DFT results

## clean Mo(110), reaction [C4H4N]* + MoCl5 → Cl* + [C4H4N]MoCl4* at a full inhibitor layer of pyrrole (bound by pyrrole → C4H4N* + ½ H2; 4.6 per nm²), 1.54 nm² surface unit cell, gas-phase pressure of 10 Pa
transition-state theory on r2SCAN+rVV10 results
remark: not checked against measurements; an unconfirmed saddle; each molecule is taken to wait as the bound ion; the adsorbed precursor is ionized, so this holds only at about one per cell; with estimated vibrations
log10 of the prefactor of the reaction from the adsorbed state in s⁻¹ at 400 °C: 12.0
log10[k(400 °C)/s⁻¹] for the adsorbed precursor state reacting: 0.6

## CH2CHC* on Ir(211)
RPBE//rev-vdW-DF2 results
remark: the same calculation in rev-vdW-DF2 missed its lab check
formation energy referenced to gas-phase CH4 and H2: 3.14 eV

## La-doped polar orthorhombic (Pca2_1) ZrO2 with La on 6.25% of cation sites, compensating vacancies on 1.56% and uncompensated vacancies on 1.56% of the O sites, all stresses relaxed to zero, one SQS model Zr30La2O62, homogeneous (not domain-wall) switching with polar and spacer layers swapped
DFT-r2SCAN results
remark: the same calculation in r2SCAN+rVV10 missed its lab check; real films switch at far lower fields
intrinsic coercive field for forward switching, from the steepest slope of the energy path: 6.5 MV/cm
Ec,int from the path's maximum slope, backward direction: 3.6 MV/cm

## reaction of H2O2 with Y(OH)2(H2O)–OY(OH)2(H2O) (model compound for Y2O3) in water that cleaves the Y–O linkage but not the reagent's O–O bond, 3 additional explicit water molecules, 1 M etchant, pathway in which the metal first binds the incoming group
LC-ωPBE-D3(BJ)/SMD//B3LYP-D4 results
remark: this method missed its lab check; includes the metal's uptake of water; the metal may hold too few waters; forms with a further bridge, which can be much lower, were left out
relative Gibbs energy of the post-reaction complex (25 °C, separated reactants as zero): -41.4 kJ/mol

## extra antimony atom in porous organosilicate glass (SiCOH) with a 2:3 methyl-to-Si ratio, EF = E_CBM − Eg/2
DD-PBE0 on r2SCAN geometries results
remark: not checked against measurements; the glass is a bond-switching model
stable charge state q: 0.00 e

## a-SiO2/a-InGaZnO4 interface with a nearby oxygen vacancy, 0.1 Å into the amorphous SiO2 from interface 2, total charge 0, reaction: the O vacancy + H2 → 2 H on its cations
r2SCAN + harmonic transition-state theory results
remark: one path at one site in one model; only H's modes are counted; no tunnelling; not checked against measurements
factor by which the forward reaction is faster with hydrogen than with deuterium at 125 °C: 1.7
factor by which the forward reaction is faster with hydrogen than with deuterium at 400 °C: 1.6
kH/kD for the reverse reaction at 125 °C: 1.1
kH/kD for the reverse reaction at 400 °C: 1.1

## CH3CH(CH3)NCHCHNC(CH)CH3(ads) → CH3C(CH)NCHCHNC(CH3)CH3(ads) + H(ads) on NiAl(110) with mixed Al/Ni termination
harmonic transition-state theory on r2SCAN+rVV10//rev-vdW-DF2 results
remark: the same calculation in rev-vdW-DF2 missed its lab check on barriers
log10 k_fwd (s⁻¹) at 200 °C: 3.8
log10 k_fwd (s⁻¹) at 300 °C: 5.4
log10 k_fwd (s⁻¹) at 400 °C: 6.6
log₁₀(k_−1/s⁻¹), reverse step, per site with θ = 1 for each reacting adsorbate, T = 300 °C: 6.4

## low-density amorphous InGaZnO4 (4.75 g/cm³), H atom (of a hydroxyl; nearest O at 0.972 and 2.28 Å; its O has Ga at 1.90 Å (which has 4 O), Zn at 2.07 Å (5 O), In at 2.52 Å (5 O)) at interstitial H (charge -1; as a hydroxyl; nearest metals Ga at 2.5 Å, Zn at 2.5 Å, Ga at 2.9 Å, Zn at 2.9 Å and Zn at 3.2 Å)
HSE06 on r2SCAN geometries results
remark: such values missed their lab check, which had only other elements; a learned potential made the glass; metals trap two of the electrons, and in HSE06 such forms are almost never as stable as charge +1; includes a lasting rearrangement of the glass
²H quadrupole coupling C_Q (eQV_zz/h): 0.280 MHz
electric field gradient asymmetry parameter: 0.05

## gaseous CoBr3
PBE0-D3(BJ) results
magnitude of the dipole moment: 0.00 D
HOMO eigenvalue: -8.37 eV
calculated HOMO–LUMO gap: 3.42 eV
zero-point vibrational energy: 7.1 kJ/mol
standard molar entropy at 298 K: 369 J/(mol K)
harmonic frequency of the strongest IR band: 362 cm^-1

## GaN(0001) 2×2 (N adatoms, H-covered), neutral Sn atom on Ga's site, A = 1.05 nm² per surface cell
rev-vdW-DF2//r2SCAN+rVV10 results
remark: r2SCAN+rVV10 missed its lab check; the polar slab has an unscreened field
segregation energy from the fifth atomic layer to the top atomic layer (a covered site) (negative if favourable): -0.45 eV
segregation energy from the fifth atomic layer to the top atomic layer (a site that bears an adatom) (negative if favourable): -1.36 eV

## the aqueous equilibrium [Cd(HO2)2(H2O)4] + HO2⁻ ⇌ [Cd(HO2)3(H2O)2]⁻ + 2 H2O, ligand, in any protonation state: peroxide
ωB97M-V/C-PCM//B3LYP-D4 with no outer waters results
remark: the same calculation in ωB97M-V/SMD missed its lab check
lg K for complex formation at 25 °C: 10.1

## polar orthorhombic (Pca21) HfO2 with Ce on 6.25% of the cation sites, uniform switching through the tetragonal structure, (001) film, ε_biax = 0%, one quasirandom Hf30Ce2O64 cell
DFT (LDA) results
remark: not checked against measurements
ferroelectric switching barrier: 66.7 meV per formula unit
energy offset of the reversed-polarization state from the starting state, without dopant migration: 3.1 meV per formula unit
½ΔP on switching, c-axis component: 53.9 μC/cm²

## TaSi2 [P6222], Ni migration by the vacancy mechanism, on Ta's site, paired with a vacancy of Ta, rich limits set by the pure elements or spontaneous vacancies, ignoring other compounds
PBEsol on r2SCAN geometries results
remark: the same calculation in r2SCAN missed its lab check; an upper bound; diffusion in real samples may be far faster
Q with thermal equilibrium vacancies (Ta-rich limit): 8.40 eV
Q with thermal equilibrium vacancies (Si-rich limit): 6.65 eV

## reaction Ru(CH2CHCHCH2)(PhEt)* + O* → Ru(CH2CHCHCH2)* + cyclo[C(CH2CH3)CH(O)CHCHCHCH]* on Ru(10-15), PhEt: ethylbenzene
harmonic transition-state theory on optB88-vdW//rev-vdW-DF2 results
remark: the same calculation in rev-vdW-DF2 missed its lab check on barriers; the path may rise further; a much lower path may exist; only an estimate, as no saddle converged
log10(kf/s⁻¹) at 200 °C, per site at unit coverages: -24.1
log10(kf/s⁻¹) at 300 °C, per site at unit coverages: -18.2
log10(kf/s⁻¹) at 400 °C, per site at unit coverages: -14.0
log₁₀(k_−1/s⁻¹), reverse step, per site with θ = 1 for each reacting adsorbate, T = 300 °C: -16.8

## dimerized Si(100)-(2×1), θ(H) = 1 ML, one H on every dimer atom, reaction Si-H* + MoCl5 → Si-Cl* + MoHCl4 (ligand's swap with surface hydrogen), A = 1.18 nm² per surface cell
transition-state theory on r2SCAN+rVV10 results
remark: not checked against measurements
log10(rate/s⁻¹) per free site from the gas at 1 Torr, 100 °C: -0.1
log10(rate/s⁻¹) per free site from the gas at 1 Torr, 200 °C: -0.1
log10(rate/s⁻¹) per free site from the gas at 1 Torr, 300 °C: -0.1
log10(rate/s⁻¹) per free site from the gas at 1 Torr, 400 °C: 0.0
log10 k (s⁻¹) for barrier crossing from the adsorbed state, 100 °C: 2.9
log10 k (s⁻¹) for barrier crossing from the adsorbed state, 200 °C: 4.8

## bare W(110), reaction C2F3O* → CF3* + CO* at a full inhibitor layer of CF3COOH (bound by CF3COOH → C2OF3* + O* + ½ H2; 3.4 per nm²), 1.48 nm² cell
r2SCAN+rVV10 results
remark: this method missed its lab check on layers' densities and losses
activation energy (E_act): 1.90 eV